Crystal & Space group & Case & Functional & Remark & Result \\
\hline
IrRu3 & Imm2 & - & r2SCAN & - & volume 13.7 Å³/atom \\
K$_{2}$NaSbO$_{4}$ & #82 & - & r²SCAN+D3(BJ) & - & static dielectric constant 12.9 \\
Cu$_{2}$Sc$_{2}$SO$_{3}$ & #8 & - & PBEsol & - & bulk modulus 102 GPa \\
Sn$_{5}$Ge$_{4}$Si$_{3}$ & #8 & - & PET-OMat-S (machine-learned potential) & without LO-TO splitting & highest zone-center phonon frequency 368 cm-1 \\
GaAlB2P4 & Pm & -1.6% biaxial strain in the (100) plane & HSE06 & - & lowest optical phonon at the zone centre (negative if imaginary) 87.83 cm⁻¹ \\
SnSe2 & I-42d & -1.5% uniaxial strain along [110] & PBEsol & doubtful: it relaxed to a cell whose proportions differ from the given one's by over 8%; without LO-TO splitting & highest zone-center phonon frequency 237 cm-1 \\
Al$_{2}$SnO$_{5}$ & #63 & on the lattice of Al2TiO5 & B3LYP & - & calculated smallest direct gap 6.046 eV \\
BaAuSn & #44 & - & PBEsol & - & density of states within about 0.2 eV of the Fermi level 0.389 states/eV per atom; shear modulus (Hill average) 26.33 GPa; Young's modulus (Hill average) 67.18 GPa; Drude plasma energy (mean over directions) 2.364 eV; resistivity times mean free path, ρλ (mean over directions) 41.81 10⁻¹⁶ Ω m²; Poisson's ratio (Hill average) 0.276 \\
Cd$_{4}$Al$_{3}$GaAs$_{4}$O$_{4}$ & #1 & on the lattice of Mg4Al3GaAs4O4 & HSE06 & - & calculated band gap 1.35 eV \\
BaIrRhC$_{2}$ & #119 & - & PET-OMat-S (machine-learned potential) & - & volume 16.6 Å³/atom \\
Pt$_{5}$Cu & #189 & - & PBEsol & - & lattice constant a 4.712 Å; lattice constant c 4.553 Å; density 19.70 g/cm³; mean distance to the nearest neighbour 2.721 Å \\
MgAl$_{2}$SiO$_{6}$ & #148 & - & RPA@r²SCAN & - & formation energy -3.11 eV/atom \\
Si$_{2}$Se$_{3}$O & #5 & - & r2SCAN & - & volume 23.8 Å³/atom \\
Cu2Au2Ag & C2/c & +1.5% biaxial strain in the (001) plane & LDA (VWN) & - & density of states within about 0.2 eV of the Fermi level 0.289 states/eV per atom \\
Si$_{7}$C & #38 & - & r2SCAN & - & volume 17.5 Å³/atom \\
WNiIrRh & I-4m2 & - & PBEsol+DMFT & - & largest lasting moment of a d shell in the paramagnet 0.161 μB; largest instantaneous moment of a d shell 1.247 μB; mass enhancement of the quasiparticles 1.278 \\